Relaxed structures from a DFT study of a Si dangling bond (backed by one Ge, one O and one Si) near the interface of HfO2/SiO2 on Si0.5Ge0.5(001) strained to Si

They can include metastable forms and reference structures, such as a clean host or a free molecule. Learned potentials proposed many of the starting structures, and made any amorphous part.

A reaction's end (FGe40H5Hf33O130Si82), relaxed in r2SCAN:
291
Lattice="10.8885 0 0 0 10.8885 0 1.0953 -0.3708 38.3968" pbc="T T T"
O 2.815 2.748 0.003
O 8.279 8.11 0.019
Si 3.997 3.861 0.18
Si 9.421 9.258 0.167
Si 1.616 1.674 0.301
Si 7.194 6.939 0.344
Si 1.841 7.071 0.318
Si 7.451 1.812 0.448
Si 9.097 3.602 0.45
Ge 5.519 8.233 1.391
Si 2.885 10.857 1.417
Si 0.105 8.1 1.525
Si 8.429 0.039 1.581
Si 5.596 2.735 1.557
Si 2.992 5.511 1.586
Ge 0.061 2.764 1.66
Si 8.28 5.394 1.695
Si 4.173 1.346 2.881
Ge 1.512 9.546 2.876
Ge 6.917 9.585 2.887
Ge 1.503 4.199 2.969
Si 9.68 6.779 2.989
Ge 4.291 6.886 2.996
Ge 9.712 1.322 3.111
Ge 6.879 4.085 3.067
Si 5.524 0.024 4.321
Si 2.871 2.74 4.286
Si 2.874 8.236 4.343
Si 8.289 8.176 4.29
Si 8.312 2.735 4.419
Si 0.127 5.484 4.42
Ge 5.585 5.506 4.476
Ge 0.214 10.837 4.451
Ge 6.93 1.347 5.745
Ge 1.569 1.416 5.799
Ge 4.142 4.098 5.776
Si 9.677 4.094 5.796
Ge 1.536 6.848 5.752
Ge 7.008 6.876 5.835
Ge 9.613 9.507 5.771
Si 4.226 9.555 5.768
Si 2.911 0.027 7.185
Si 8.307 0.027 7.167
Ge 5.574 2.744 7.163
Si 11.017 2.733 7.187
Si 2.862 5.504 7.189
Si 8.353 5.455 7.196
Si 5.564 8.204 7.193
Ge 11.024 8.169 7.193
Ge 4.23 1.392 8.622
Si 9.655 1.367 8.563
Ge 1.517 4.117 8.567
Ge 6.956 4.114 8.592
Si 4.229 6.82 8.581
Ge 9.662 6.813 8.642
Ge 6.98 9.547 8.581
Ge 1.522 9.566 8.589
Ge 5.641 0.037 10.029
Si 10.967 -0.008 9.958
Si 8.307 2.707 9.964
Si 2.912 2.818 9.987
Si 5.561 5.461 9.986
Si 2.904 8.184 9.967
Si 8.323 8.21 10.027
Ge 11.05 5.449 10.052
Ge 1.514 1.379 11.229
Si 4.266 4.127 11.442
Ge 9.594 4.077 11.4
Ge 6.94 6.817 11.382
Ge 1.559 6.866 11.424
Ge 4.264 9.526 11.401
Si 9.653 9.553 11.44
Ge 7.005 1.4 11.494
Si 2.893 0.097 12.638
Ge 11.019 2.652 12.699
Si 2.947 5.523 12.817
Si 8.276 5.48 12.808
Si 11.027 8.204 12.8
Si 8.31 -0.036 12.911
Si 5.594 2.759 12.87
Ge 5.638 8.181 12.903
Ge 1.526 4.084 14.013
Ge 1.59 9.62 14.039
Si 4.218 1.323 14.146
Si 9.667 6.832 14.158
Ge 9.722 1.299 14.255
Ge 6.943 4.133 14.302
Ge 4.184 6.882 14.378
Ge 7.006 9.533 14.471
Si 10.874 5.235 15.342
Si 2.619 2.521 15.365
Si 0.525 0.207 15.518
Si 8.681 2.997 15.484
Si 3.245 8.798 15.522
Si 5.029 10.45 15.509
Si 5.829 5.777 15.649
Si 8.238 7.843 15.765
O 1.546 1.417 15.93
O 9.792 4.125 15.957
O 7.033 6.792 16.085
H 0.734 5.887 16.44
O 3.096 3.308 16.713
O 8.142 2.24 16.829
H 5.261 0.044 16.902
O 11.196 10.291 16.939
O 2.483 8.69 17.005
O 5.139 5.403 17.077
O 8.933 8.065 17.254
Si 1.287 9.379 17.874
Si 7.878 2.725 18.343
Si 2.615 3.372 18.255
O 6.486 3.548 18.314
O 10.05 5.908 18.337
O 1.09 3.97 18.371
Si 5.322 4.653 18.48
Si 9.804 7.5 18.509
O 11.236 8.249 18.554
O 9.255 3.463 18.827
O 2.701 1.889 18.876
O 3.83 4.206 18.969
Si 10.533 4.484 18.96
O 1.976 10.25 19.055
O 7.514 1.476 19.279
O 5.939 5.597 19.65
Si 2.097 0.767 19.848
O 9.029 7.749 19.953
O 0.603 1.301 20.229
O 6.715 10.07 20.316
O 10.775 4.718 20.537
Si 7.58 0.546 20.579
O 9.172 0.252 20.794
Si 6.427 5.19 21.141
O 2.971 0.602 21.198
Si 10.434 1.039 21.393
O 7.878 4.539 21.402
Si 9.243 7.993 21.545
Hf 6.052 8.796 21.638
O 5.339 4.148 21.785
O 6.43 6.658 21.858
O 10.418 8.948 21.918
O 7.114 1.226 21.964
O 3.312 5.76 22.005
Hf 9.769 4.47 22.144
O 10.075 2.42 22.245
O 4.202 8.236 22.237
O 9.371 6.581 22.402
O 7.906 8.571 22.386
O 2.895 3.151 22.51
Si 3.943 4.366 22.533
O 1.603 7.695 22.491
O 11.096 0.283 22.671
Si 3.067 7.185 22.712
O 5.449 10.278 22.902
Hf 3.193 1.037 23.106
O 11.342 4.815 23.476
Hf 0.744 9.236 23.453
O 2.637 9.962 23.62
Hf 7.636 6.635 23.662
Hf 6.628 0.857 23.85
O 4.949 1.957 23.912
O 1.643 1.814 24.072
O 3.895 4.599 24.193
O 6.523 5.007 24.162
Hf 10.488 1.543 24.289
O 8.46 1.981 24.341
O 8.912 4.868 24.285
O 3.399 7.206 24.388
O 5.935 7.614 24.384
Hf 1.896 3.83 24.503
Hf 4.496 9.194 24.452
O 11.516 7.834 24.996
Hf 10.486 6.035 25.059
O 8.788 7.455 25.116
O 10.694 10.606 25.071
O 6.282 10.152 25.212
Hf 7.561 3.609 25.346
Hf 5.095 5.925 25.324
O 3.774 0.334 25.397
O 11.053 3.075 25.595
O 1.435 5.484 25.797
O 6.633 1.674 25.874
Hf 4.593 2.201 26.043
O 2.769 3.014 26.237
O 5.644 4.011 26.279
Hf 2.211 7.321 26.339
O 3.775 8.773 26.362
O 6.758 6.277 26.664
O 3.814 6.025 26.848
O 9.847 5.999 26.939
O 8.67 9.769 26.854
Hf 6.894 -0.228 27.065
Hf 8.366 7.582 27.108
Hf 10.589 10.421 27.123
O 1.518 0.777 27.192
O 8.054 3.759 27.24
O 1.344 9.123 27.206
Hf 3.086 10.476 27.234
O 9.986 1.451 27.371
Hf 1 2.719 27.487
O 4.749 0.903 27.689
O 6.549 8.835 27.873
Hf 6.571 4.919 28.229
O 2 6.908 28.403
O 10.034 7.944 28.358
O 7.321 1.134 28.524
O 10.451 3.913 28.531
Hf 8.937 2.497 28.708
O 2.295 3.811 28.657
O 4.957 3.689 28.817
Hf 3.439 5.488 28.831
O 8.085 6.172 28.883
Hf 10.018 5.855 29.087
O 5.283 6.41 29.179
O 2.843 9.713 29.204
O 10.687 10.332 29.216
Hf 0.894 8.508 29.315
Hf 5.658 1.891 29.537
O 0.997 1.867 29.692
O 7.36 3.465 29.735
Hf 5.832 8.35 29.687
O 5.458 10.478 30.015
O 3.782 1.505 30.221
Hf 2.422 2.983 30.523
O 11.134 6.936 30.451
O 9.349 1.881 30.599
O 2.955 5.156 30.728
O 7.439 8.217 30.677
Hf 10.962 0.487 30.922
Hf 3.647 10.387 30.853
O 9.606 4.67 31.059
O 4.455 8.445 31.217
O 1 9.345 31.23
O 5.907 2.501 31.568
Hf 7.997 3.231 31.727
O 2.023 0.817 31.941
O 1.122 3.682 31.982
Si 7.769 8.395 32.25
Si 10.639 4.497 32.28
O 3.565 3.383 32.384
O 7.123 4.916 32.383
O 9.223 7.82 32.513
Hf 11.211 7.871 32.49
O 9.925 0.07 32.592
O 7.511 9.932 32.644
O 2.469 7.222 32.701
Si 4.892 2.601 32.848
Hf 2.574 5.171 32.799
O 7.856 1.685 32.935
O 11.31 5.806 32.944
O 6.547 7.569 33.048
O 3.312 9.816 33.065
O 4.321 1.114 33.206
Hf 4.19 7.95 33.167
Si 8.457 0.231 33.253
Si 2.819 0.456 33.342
O 4.783 5.94 33.277
O 9.814 3.564 33.358
Si 6.441 5.912 33.418
O 5.474 3.332 34.18
O 11.211 8.75 34.261
O 1.972 0.742 34.643
O 2.518 5.175 34.767
O 7.254 5.824 34.815
O 8.308 0.063 34.87
Si 10.033 3.414 35.037
O 3.605 7.524 35.304
O 11.554 2.851 35.371
O 8.814 2.511 35.547
O 9.723 4.914 35.528
O 3.517 2.519 35.631
O 9.308 7.452 35.56
Si 5.141 2.795 35.714
Si 10.784 8.156 35.7
O 6.231 1.572 35.812
Si 1.995 1.919 35.781
Si 8.555 6.033 35.791
Si 2.458 6.359 35.841
Si 7.84 1.242 35.88
O 11.89 7.001 35.982
H 4.348 7.673 35.983
F 5.589 7.896 36.845
O 5.448 3.793 36.961
O 10.854 9.195 36.962
O 1.902 1.217 37.225
O 2.823 5.827 37.309
O 7.971 5.877 37.283
O 8.168 0.792 37.376
H 5.454 10.079 37.358
H 10.623 3.649 37.495
O 3.648 8.093 38.231
Si 5.104 8.924 38.24

A reaction's end (FGe40H5Hf33O130Si82), relaxed in r2SCAN:
291
Lattice="10.8885 0 0 0 10.8885 0 1.0953 -0.3708 38.3968" pbc="T T T"
O 2.848 2.737 -0.001
O 8.316 8.109 0.061
Si 9.463 9.258 0.144
Si 4.037 3.848 0.16
Si 1.982 7.042 0.243
Si 1.595 1.729 0.251
Si 4.066 9.386 0.308
Si 7.491 1.797 0.427
Si 9.128 3.6 0.443
Si 7.223 6.946 0.353
Si 0.213 8.098 1.438
Si 2.836 0.084 1.486
Si 5.651 2.737 1.541
Si 8.475 0.028 1.573
Si 3.03 5.471 1.581
Ge 5.624 8.172 1.585
Ge 0.081 2.772 1.679
Si 8.32 5.393 1.686
Si 4.26 1.366 2.91
Si 9.773 6.776 2.94
Ge 1.553 9.501 2.888
Ge 1.557 4.176 2.982
Ge 7.029 9.585 2.961
Ge 9.756 1.296 3.112
Ge 6.936 4.072 3.068
Ge 4.317 6.799 3.06
Si 2.923 2.728 4.31
Si 8.399 8.154 4.306
Si 5.588 0.01 4.35
Si 8.364 2.716 4.421
Si 0.177 5.473 4.412
Si 2.928 8.206 4.365
Ge 5.644 5.452 4.518
Ge 0.265 10.82 4.457
Ge 6.985 1.342 5.767
Ge 1.621 1.394 5.809
Ge 4.194 4.064 5.816
Si 9.727 4.082 5.795
Ge 1.575 6.829 5.767
Ge 7.075 6.86 5.831
Si 4.278 9.537 5.782
Ge 9.687 9.485 5.802
Si 2.959 0.006 7.199
Si 8.361 0.009 7.178
Ge 5.624 2.716 7.198
Si 11.064 2.719 7.191
Si 8.403 5.436 7.204
Si 2.908 5.486 7.202
Ge 11.082 8.146 7.225
Si 5.624 8.184 7.196
Ge 4.274 1.365 8.644
Si 9.704 1.352 8.573
Ge 1.56 4.099 8.578
Ge 7.005 4.101 8.608
Si 4.281 6.804 8.588
Ge 1.576 9.549 8.61
Ge 7.029 9.53 8.59
Ge 9.704 6.791 8.657
Ge 5.686 0.013 10.044
Si 11.012 -0.024 9.971
Si 8.352 2.689 9.977
Si 2.953 2.799 10
Si 5.605 5.444 9.999
Si 2.955 8.165 9.98
Si 8.365 8.189 10.039
Ge 11.09 5.426 10.066
Ge 1.554 1.363 11.244
Ge 9.632 4.058 11.416
Ge 1.6 6.847 11.43
Ge 6.98 6.799 11.396
Ge 4.308 9.507 11.416
Si 9.694 9.535 11.45
Ge 7.045 1.383 11.504
Si 4.307 4.11 11.453
Si 2.932 0.079 12.651
Ge 11.054 2.632 12.713
Si 2.983 5.505 12.825
Si 8.31 5.459 12.824
Si 11.066 8.182 12.807
Si 8.346 -0.057 12.919
Si 5.632 2.74 12.882
Ge 5.676 8.164 12.915
Ge 1.559 4.069 14.021
Ge 1.624 9.603 14.045
Si 4.252 1.308 14.16
Si 9.702 6.814 14.168
Ge 9.751 1.281 14.264
Ge 6.973 4.115 14.32
Ge 4.213 6.872 14.382
Ge 7.038 9.517 14.48
Si 2.647 2.505 15.376
Si 10.907 5.216 15.355
Si 0.552 0.185 15.522
Si 8.71 2.973 15.501
Si 3.273 8.785 15.537
Si 5.062 10.434 15.522
Si 5.848 5.766 15.658
Si 8.267 7.827 15.77
O 1.575 1.395 15.925
O 9.824 4.102 15.957
O 7.062 6.773 16.082
H 0.77 5.866 16.45
O 3.104 3.298 16.722
O 8.175 2.208 16.84
H 5.302 0.027 16.913
O 11.216 10.268 16.935
O 2.506 8.679 17.013
O 5.129 5.419 17.074
O 8.959 8.061 17.249
Si 1.304 9.364 17.886
O 6.503 3.567 18.245
Si 7.881 2.724 18.345
Si 2.62 3.362 18.267
O 10.058 5.897 18.324
O 1.097 3.965 18.377
Si 5.329 4.652 18.472
Si 9.817 7.488 18.515
O 11.254 8.23 18.554
O 9.261 3.457 18.825
O 2.701 1.878 18.88
O 3.843 4.194 18.965
Si 10.538 4.48 18.971
O 1.984 10.245 19.059
O 7.468 1.503 19.295
O 5.949 5.587 19.64
Si 2.095 0.762 19.863
O 9.028 7.742 19.941
O 0.597 1.294 20.225
O 6.694 10.077 20.311
O 10.77 4.726 20.541
Si 7.559 0.551 20.584
O 9.157 0.268 20.76
Si 6.415 5.195 21.144
O 2.966 0.599 21.208
Si 10.415 1.044 21.384
O 7.863 4.538 21.396
Si 9.229 7.999 21.537
Hf 6.028 8.809 21.645
O 5.318 4.158 21.776
O 6.415 6.669 21.844
O 10.404 8.957 21.892
O 7.107 1.217 21.976
O 3.289 5.765 21.99
O 10.056 2.427 22.23
Hf 9.751 4.475 22.15
O 4.174 8.241 22.202
O 9.352 6.588 22.393
O 7.894 8.581 22.373
O 2.879 3.153 22.502
Si 3.92 4.373 22.526
O 1.578 7.699 22.477
O 11.063 0.286 22.665
Si 3.044 7.193 22.695
O 5.421 10.288 22.906
Hf 3.177 1.044 23.123
Hf 0.719 9.239 23.444
O 11.322 4.825 23.469
O 2.609 9.962 23.613
Hf 7.617 6.651 23.658
Hf 6.607 0.86 23.866
O 4.933 1.971 23.912
O 1.613 1.821 24.06
O 6.501 5.024 24.144
O 3.869 4.612 24.182
Hf 10.46 1.547 24.287
O 8.435 1.993 24.333
O 8.89 4.877 24.272
O 3.378 7.219 24.37
O 5.911 7.632 24.361
Hf 1.872 3.837 24.5
Hf 4.465 9.205 24.453
O 11.491 7.837 24.983
Hf 10.46 6.041 25.061
O 8.763 7.466 25.112
O 10.66 10.608 25.058
O 6.245 10.16 25.221
Hf 7.532 3.619 25.336
Hf 5.07 5.938 25.308
O 3.741 0.348 25.378
O 11.025 3.085 25.583
O 1.41 5.49 25.792
O 6.61 1.683 25.874
Hf 4.572 2.212 26.049
O 2.744 3.018 26.224
O 5.617 4.025 26.252
Hf 2.184 7.328 26.334
O 3.743 8.784 26.355
O 6.728 6.285 26.646
O 3.789 6.037 26.831
O 8.628 9.78 26.848
O 9.818 6.006 26.934
Hf 6.843 -0.235 27.087
Hf 8.326 7.598 27.108
Hf 10.548 10.429 27.112
O 1.481 0.784 27.169
O 8.024 3.769 27.228
O 1.307 9.129 27.192
Hf 3.045 10.484 27.227
O 9.949 1.463 27.354
Hf 0.965 2.724 27.482
O 4.719 0.897 27.674
O 6.523 8.824 27.884
Hf 6.537 4.927 28.213
O 10 7.955 28.345
O 1.97 6.913 28.394
O 7.294 1.144 28.516
O 10.416 3.925 28.525
O 2.268 3.801 28.64
Hf 8.904 2.506 28.7
O 4.933 3.676 28.771
Hf 3.405 5.481 28.815
O 8.049 6.183 28.87
Hf 9.981 5.865 29.076
O 5.251 6.397 29.171
O 2.796 9.731 29.19
O 10.646 10.344 29.195
Hf 0.859 8.522 29.302
Hf 5.626 1.892 29.528
O 0.949 1.879 29.661
O 7.325 3.482 29.726
Hf 5.792 8.336 29.715
O 5.438 10.494 29.98
O 3.756 1.519 30.213
O 11.094 6.947 30.439
Hf 2.381 2.978 30.521
O 9.305 1.894 30.594
O 2.933 5.122 30.701
O 7.407 8.205 30.693
Hf 3.634 10.375 30.84
Hf 10.923 0.501 30.904
O 9.559 4.681 31.057
O 4.431 8.483 31.215
O 0.937 9.372 31.21
O 5.873 2.519 31.56
Hf 7.952 3.257 31.718
O 1.97 0.873 31.906
O 1.078 3.701 31.968
Si 10.6 4.516 32.274
Si 7.733 8.412 32.262
O 3.523 3.391 32.392
O 7.095 4.939 32.404
O 9.194 7.852 32.531
Hf 11.186 7.88 32.468
O 9.904 0.1 32.594
O 2.416 7.225 32.578
O 7.484 9.962 32.624
Si 4.852 2.611 32.835
Hf 2.537 5.197 32.777
O 7.828 1.714 32.941
O 11.257 5.824 32.943
O 3.216 9.85 33.01
O 6.522 7.601 33.081
Si 8.43 0.255 33.237
O 4.279 1.125 33.198
Si 2.762 0.491 33.301
O 4.742 5.958 33.264
Hf 4.073 7.969 33.285
O 9.78 3.594 33.37
Si 6.392 5.949 33.416
O 5.457 3.326 34.171
O 11.218 8.717 34.267
O 1.911 0.817 34.597
O 2.454 5.193 34.74
O 7.193 5.848 34.835
O 8.284 0.072 34.859
Si 9.994 3.444 35.034
O 3.418 7.613 35.135
O 11.518 2.901 35.392
O 3.501 2.548 35.645
O 8.795 2.52 35.562
O 9.656 4.925 35.57
O 9.27 7.473 35.577
Si 1.967 1.97 35.746
Si 5.13 2.802 35.698
Si 10.772 8.132 35.697
O 6.213 1.573 35.833
Si 8.502 6.061 35.788
Si 2.453 6.445 35.76
H 3.72 10.132 35.848
H 4.343 10.539 35.839
Si 7.825 1.244 35.871
O 11.833 6.964 36.058
O 10.841 9.207 36.947
O 5.462 3.796 36.953
O 1.88 1.258 37.201
O 2.896 5.887 37.224
O 7.904 5.954 37.296
O 8.18 0.792 37.369
F 5.906 9.568 37.402
H 10.694 3.651 37.507
O 4.05 7.931 38.223

A reaction's end (FGe40H5Hf33O130Si82), relaxed in r2SCAN:
291
Lattice="10.8885 0 0 0 10.8885 0 1.0953 -0.3708 38.3968" pbc="T T T"
O 2.843 2.734 -0.002
O 8.314 8.112 0.06
Si 9.461 9.263 0.148
Si 4.031 3.845 0.159
Si 1.994 7.061 0.245
Si 4.075 9.424 0.246
Si 1.595 1.716 0.251
Si 7.488 1.797 0.431
Si 9.125 3.601 0.443
Si 7.214 6.956 0.361
Si 0.216 8.105 1.439
Si 2.843 0.077 1.485
Si 5.646 2.738 1.542
Si 8.474 0.031 1.579
Si 3.032 5.478 1.577
Ge 5.606 8.198 1.566
Ge 0.082 2.772 1.675
Si 8.316 5.396 1.685
Si 4.255 1.368 2.91
Si 9.772 6.78 2.937
Ge 1.553 9.51 2.888
Ge 1.554 4.182 2.976
Ge 7.021 9.588 2.958
Ge 9.755 1.304 3.114
Ge 6.932 4.076 3.067
Ge 4.32 6.813 3.05
Si 5.585 0.014 4.35
Si 2.92 2.734 4.306
Si 8.396 8.158 4.302
Si 8.361 2.722 4.422
Si 0.175 5.478 4.41
Si 2.926 8.21 4.363
Ge 5.641 5.462 4.511
Ge 0.263 10.827 4.456
Ge 6.982 1.346 5.766
Ge 1.619 1.4 5.808
Ge 4.192 4.072 5.81
Si 9.725 4.087 5.793
Ge 1.573 6.834 5.766
Ge 7.073 6.864 5.83
Si 4.276 9.541 5.781
Ge 9.683 9.49 5.798
Si 2.957 0.011 7.197
Si 8.359 0.014 7.177
Ge 5.621 2.723 7.194
Si 11.062 2.723 7.19
Si 8.401 5.441 7.203
Si 2.906 5.491 7.2
Si 5.622 8.188 7.194
Ge 11.079 8.151 7.222
Ge 4.272 1.371 8.641
Si 9.701 1.357 8.571
Ge 1.559 4.104 8.577
Ge 7.003 4.105 8.607
Si 4.279 6.808 8.586
Ge 7.027 9.534 8.589
Ge 1.573 9.553 8.608
Ge 9.703 6.796 8.655
Ge 5.684 0.018 10.042
Si 11.009 -0.02 9.969
Si 8.35 2.693 9.975
Si 2.951 2.803 9.998
Si 5.603 5.448 9.998
Si 2.953 8.169 9.979
Si 8.364 8.194 10.038
Ge 11.088 5.431 10.064
Ge 1.552 1.367 11.242
Ge 9.63 4.062 11.414
Ge 6.978 6.804 11.395
Ge 1.599 6.851 11.429
Ge 4.306 9.512 11.415
Si 9.692 9.539 11.449
Ge 7.043 1.387 11.502
Si 4.305 4.114 11.452
Si 2.93 0.083 12.65
Ge 11.052 2.636 12.712
Si 2.981 5.509 12.825
Si 8.309 5.463 12.822
Si 11.064 8.186 12.807
Si 8.344 -0.053 12.919
Si 5.63 2.744 12.88
Ge 5.674 8.168 12.914
Ge 1.557 4.072 14.021
Ge 1.623 9.607 14.044
Si 4.25 1.311 14.159
Si 9.7 6.818 14.168
Ge 9.75 1.285 14.263
Ge 6.972 4.119 14.317
Ge 4.212 6.875 14.383
Ge 7.037 9.52 14.48
Si 2.645 2.508 15.375
Si 10.905 5.22 15.354
Si 0.551 0.189 15.522
Si 8.708 2.978 15.499
Si 3.272 8.788 15.535
Si 5.06 10.437 15.521
Si 5.848 5.768 15.657
Si 8.265 7.83 15.77
O 1.573 1.398 15.926
O 9.822 4.106 15.958
O 7.06 6.776 16.084
H 0.767 5.869 16.451
O 3.103 3.3 16.722
O 8.171 2.215 16.838
H 5.299 0.03 16.913
O 11.215 10.271 16.935
O 2.505 8.681 17.013
O 5.134 5.415 17.075
O 8.956 8.062 17.252
Si 1.303 9.366 17.884
Si 7.881 2.722 18.345
Si 2.618 3.364 18.267
O 6.499 3.56 18.259
O 10.057 5.899 18.328
O 1.095 3.966 18.378
Si 5.328 4.651 18.474
Si 9.816 7.49 18.515
O 11.252 8.233 18.555
O 9.259 3.458 18.827
O 2.7 1.88 18.881
O 3.84 4.197 18.967
Si 10.537 4.48 18.97
O 1.984 10.246 19.059
O 7.479 1.495 19.291
O 5.947 5.587 19.642
Si 2.094 0.762 19.861
O 9.029 7.744 19.944
O 0.596 1.293 20.225
O 6.695 10.074 20.313
O 10.769 4.724 20.543
Si 7.561 0.549 20.584
O 9.158 0.263 20.77
Si 6.414 5.192 21.145
O 2.965 0.599 21.208
Si 10.417 1.042 21.387
O 7.862 4.537 21.401
Si 9.229 7.997 21.54
Hf 6.029 8.805 21.645
O 5.317 4.155 21.779
O 6.414 6.665 21.848
O 10.403 8.955 21.902
O 7.104 1.219 21.973
O 3.289 5.763 21.995
O 10.057 2.424 22.233
Hf 9.752 4.473 22.151
O 4.176 8.239 22.211
O 9.352 6.586 22.395
O 7.892 8.578 22.376
O 2.877 3.152 22.505
Si 3.92 4.37 22.529
O 1.579 7.697 22.483
O 11.07 0.285 22.666
Si 3.045 7.19 22.701
O 5.423 10.285 22.905
Hf 3.175 1.042 23.122
Hf 0.72 9.238 23.449
O 11.322 4.823 23.473
O 2.611 9.961 23.616
Hf 7.617 6.646 23.66
Hf 6.607 0.86 23.862
O 4.931 1.967 23.913
O 1.616 1.819 24.066
O 6.502 5.019 24.149
O 3.87 4.608 24.185
Hf 10.462 1.546 24.287
O 8.436 1.991 24.334
O 8.891 4.875 24.276
O 3.378 7.215 24.376
O 5.912 7.627 24.367
Hf 1.873 3.835 24.503
Hf 4.468 9.202 24.454
O 11.493 7.835 24.989
Hf 10.461 6.039 25.062
O 8.764 7.463 25.113
O 10.662 10.607 25.061
O 6.25 10.158 25.219
Hf 7.534 3.616 25.341
Hf 5.071 5.934 25.312
O 3.744 0.344 25.384
O 11.025 3.082 25.586
O 1.41 5.488 25.796
O 6.61 1.681 25.874
Hf 4.571 2.209 26.048
O 2.745 3.017 26.229
O 5.618 4.021 26.258
Hf 2.186 7.325 26.339
O 3.745 8.781 26.359
O 6.729 6.283 26.651
O 3.79 6.032 26.837
O 8.633 9.776 26.85
O 9.817 6.003 26.936
Hf 6.851 -0.232 27.081
Hf 8.329 7.594 27.109
Hf 10.552 10.428 27.115
O 1.484 0.782 27.174
O 8.024 3.766 27.234
O 1.31 9.126 27.197
Hf 3.049 10.482 27.232
O 9.95 1.46 27.36
Hf 0.966 2.722 27.485
O 4.721 0.897 27.677
O 6.522 8.828 27.88
Hf 6.538 4.925 28.218
O 10 7.95 28.35
O 1.974 6.911 28.4
O 7.295 1.142 28.518
O 10.417 3.922 28.529
O 2.266 3.801 28.646
Hf 8.905 2.503 28.707
O 4.932 3.68 28.779
Hf 3.408 5.478 28.821
O 8.049 6.181 28.875
Hf 9.98 5.86 29.08
O 5.25 6.402 29.176
O 2.798 9.728 29.198
O 10.648 10.34 29.198
Hf 0.858 8.516 29.306
Hf 5.627 1.891 29.529
O 0.946 1.875 29.665
O 7.323 3.476 29.731
Hf 5.795 8.342 29.706
O 5.437 10.494 29.989
O 3.753 1.518 30.208
O 11.095 6.938 30.442
Hf 2.377 2.973 30.523
O 9.304 1.889 30.601
O 2.935 5.118 30.71
O 7.408 8.212 30.688
Hf 3.63 10.386 30.846
Hf 10.924 0.494 30.91
O 9.555 4.675 31.063
O 4.435 8.479 31.219
O 0.929 9.361 31.214
O 5.869 2.508 31.563
Hf 7.948 3.248 31.725
O 1.974 0.857 31.906
O 1.073 3.693 31.972
Si 10.594 4.508 32.28
Si 7.731 8.407 32.259
O 3.519 3.379 32.398
O 7.086 4.929 32.41
O 9.188 7.839 32.529
Hf 11.178 7.872 32.47
O 9.9 0.09 32.594
O 2.418 7.212 32.578
O 7.482 9.952 32.634
Si 4.848 2.593 32.839
Hf 2.53 5.181 32.782
O 7.826 1.704 32.946
O 11.257 5.815 32.948
O 3.202 9.83 33.001
O 6.515 7.592 33.069
Si 8.429 0.246 33.244
O 4.275 1.103 33.185
Hf 4.082 7.96 33.236
Si 2.758 0.471 33.314
O 4.738 5.957 33.284
O 9.774 3.588 33.377
Si 6.391 5.942 33.423
O 5.453 3.306 34.173
O 11.211 8.712 34.267
O 1.886 0.821 34.585
O 2.466 5.217 34.744
O 7.19 5.851 34.84
O 8.291 0.066 34.865
Si 9.995 3.44 35.044
O 3.402 7.653 35.159
O 11.521 2.906 35.393
O 3.496 2.531 35.639
O 8.798 2.514 35.571
O 9.65 4.923 35.571
O 9.261 7.474 35.575
Si 1.962 1.955 35.749
Si 5.124 2.78 35.702
Si 10.76 8.138 35.7
O 6.217 1.562 35.835
Si 8.498 6.06 35.796
Si 2.441 6.452 35.775
H 3.58 9.076 35.805
Si 7.827 1.239 35.877
F 3.824 10.003 35.924
O 11.823 6.971 36.063
O 5.456 3.784 36.949
O 10.83 9.213 36.947
O 1.863 1.261 37.209
O 2.888 5.893 37.231
O 7.9 5.96 37.301
O 8.17 0.776 37.376
H 10.686 3.651 37.505
H 5.869 9.592 37.452
O 4.05 7.939 38.184
